formula  space group  case  functional  remark  result  experiment
rhombohedral Hf3N4  R-3m  -  r2SCAN  -  density 11.70 g/cm³; ⟨dNN⟩ 2.129 Å; cell parameter a 3.395 Å; d_avg (Hf site to first-shell neighbours) 2.162 Å  Hf3N4 (cubic (c-Hf3N4), I-43d): density = 13.06 g/cm³
tetragonal In3ZnBa  I-4m2  -  HSE06  -  bulk modulus 40 GPa  -
trigonal Rh2Ru7  P-31m  -  optB88-vdW  -  volume per atom 14.0 Å³ per atom  -
monoclinic GaAl2K3Sb3H3  Cm  -  PBEsol  doubtful  harmonic average of the effective mass of holes over crystal directions 0.240 m_0  -
LaMg2Si2  I4/mmm  -  r2SCAN  -  ab-plane electron-phonon resistivity at 300 K 43.98 micro-ohm cm; phonon-limited resistivity along the c axis at 300 K 11.04 micro-ohm cm; electron-phonon interaction constant lambda 0.428; conduction-electron mean free path at 300 K 7.094 nm  -
hexagonal Ga3Cu2La  P6/mmm  -0.8% biaxial strain in the (10-10) plane  r2SCAN  -  lowest zone-center optical phonon frequency (negative if imaginary) 88.47 cm⁻¹  -
Ca4MgZnO6  C2/m  -  r2SCAN  -  density 3.908 g/cm³; ⟨dNN⟩ 2.276 Å; cell parameter a 16.86 Å; lattice parameter b 3.266 Å; c 5.667 Å; interaxial angle β in the conventional cell 109.5 deg  -
In2Pd3Zn  P4/mmm  on the lattice of Mg2Pd3Zn  r2SCAN+rVV10  -  mean density of states in a window of roughly ±0.2 eV centred on EF 0.358 states/eV per atom  -
rhombohedral In2YRbF6  R3  -  PBEsol  doubtful  density 4.061 g/cm³; c 16.34 Å  -
TiS  P63/mmc  -2.4% uniaxial strain along [1-100]  r2SCAN  -  lowest zone-center optical phonon frequency (negative if imaginary) 242.4 cm⁻¹  -
tetragonal TaCrSr2O6  I4/m  -  PBEsol  not the ground state  ΔHf -2.89 eV/atom  -
monoclinic AlB3P3As  Pm  -  WC  -  me* 0.34 m_0  -
trigonal W3TiS6Te2  P3m1  -  HSE06+D3(BJ)  -  ΔHf -0.85 eV/atom  -
cubic Sc6Mg2C  Fm-3m  on the lattice of Mg2Sc6O  PBEsol  -  calculated energy band gap 0.00 eV  -
Ba2CdSe2F2  P-4m2  -  LDA  -  calculated energy band gap 1.68 eV  -
cubic GaSc3O  Pm-3m  -  PBEsol  -  mean density of states in a window of roughly ±0.4 eV centred on EF 0.616 states/eV per atom  -